Simulation summary

According to r2SCAN, Hf3TiRh2 [P4mm] has a shear modulus of 65.2 GPa, a Young's modulus of 172 GPa, a Poisson ratio of 0.32, a density of 12.3 g/cm³, a hydrostatic bulk modulus of 159 GPa and a universal anisotropy index of 0.25. At the r2SCAN level, orthorhombic perovskite strontium metaplumbate shows a nearest neighbours (Pb–O) of 2.18 Å and a nearest neighbours (Sr–O) of 2.50 Å. According to r²SCAN+rVV10 shifted to the HSE06 gap, monoclinic Pb₆LaO₇Cl [C2/m, no. 12] has an onset of direct absorption at 1 per μm of 3.18 eV, a computed onset above band gap of 0.21 eV, an onset of direct absorption at 10 per μm of 3.68 eV, a direct absorption at 589 nm of 0.00 per μm and an efficiency of an ideal solar cell 0.5 μm thick by direct absorption of 2.7 %. According to r2SCAN, RbCuMnSe2 [I-4m2] has a field gradient Vzz (Se) of 4.10 ×10²¹ V/m² and a field gradient's asymmetry (Se) of 0.51. At the r²SCAN+U level, orthorhombic Mn₂IrO₆ (manganese iridium oxide) [Pnnm, no. 58] shows a states at the Fermi level of 0.042 per eV per atom. According to r2SCAN, orthorhombic intermetallic YMn₁₀Fe₂ [C222₁, no. 20] has a formation energy of 0.03 eV per atom. At the HSE06 level, rhombohedral La₃MoO₆ (lanthanum molybdenum oxide) [R3̄, no. 148] shows a computed band gap of 2.86 eV. At the r2SCAN level, Nb5Mo4Co [P4/mmm] shows an electrons per atom (filled shells, Nb 4d) of 4.2, a band centre from the Fermi level (filled shells, Nb 4d) of -2.21 eV, an electrons per atom (filled shells, Mo 4d) of 5.3, a band centre from the Fermi level (filled shells, Mo 4d) of -2.06 eV, an electrons per atom (filled shells, Co 3d) of 7.7 and a band centre from the Fermi level (filled shells, Co 3d) of -2.58 eV.